Calculations on Ti3VZnAlC2 (Cm) with MACE-MPA-0 (machine-learned potential) yield a volume of 13.4 Å³/atom. With LDA, we obtain for a neutral O vacancy in Sr2MoAlO6 (Fm-3m) (calculated in a cell of 40 atoms) a density of states N(E) averaged over approximately E_F ± 0.4 eV of 0.435 states/eV per atom, a spin polarization ratio near the Fermi energy of 23.64 %, a total magnetization of the cell of 4.513 μB and a maximum local spin moment of 1.534 μB. Calculations on Zr substituting for Ta (3-fold site) in Ta2NbMoC3 (R3m) (1 in 8) with MACE-MPA-0 (machine-learned potential) yield a substitution energy of -0.35 eV. With HISS, we obtain for an In3AlO6(11-20) slab (P-6m2) (5.1 Å slab) an ionization potential of 7.27 eV. With r2SCAN+D3(BJ)-ATM+SOC, we obtain for the (100) surface of BaAu4As2 (C2/m) (8.0 Å film) a density of states N(E) averaged over approximately E_F ± 0.2 eV of 0.197 states/eV per atom. Calculations on a Zn2SeTe(110) slab (I-42d) (10.4 Å slab) with r2SCAN+rVV10 yield a surface energy per unit area of 0.49 J m⁻². Calculations on a Nb4AlGeC2(11-20) slab (P-6m2) (6.3 Å slab) with r2SCAN+D3(BJ)-ATM yield a surface energy per unit area of 2.70 J m⁻². With r2SCAN, we obtain for a Mg2Au3Bi(110) slab (P4/mmm) (4.7 Å slab) (remark: doubtful) a density of states N(E) averaged over approximately E_F ± 0.2 eV of 0.453 states/eV per atom. With PBEsol, we obtain for Zn substituting for Ge in ScFeGe (I4/mmm) (1 out of 10) a cell length a of 3.877 Å, a cell length c of 12.52 Å, a mean dopant-site bond length (CN = 4) of 2.452 Å and a change in average atomic volume of 0.250 %. With r2SCAN, we obtain for F substituting for O in Rb2HgO2 (I4/mmm) (1 out of 18) a cell length a of 4.121 Å, a cell length c of 14.41 Å, an average distance from the dopant site to its nearest neighbor of 2.605 Å and a change in average atomic volume of 0.440 %. Calculations on the (010) surface of Ru5Rh (Cm) (4.0 Å film) with HSE06 (remark: doubtful: it includes the strain energy of another functional's geometry) yield a surface energy per unit area of 3.28 J m⁻². With HSE06, we obtain for a Pb2CdSeTe2(010) slab (Imm2) (12.4 Å slab) a theoretical minimum direct band gap of 0.704 eV.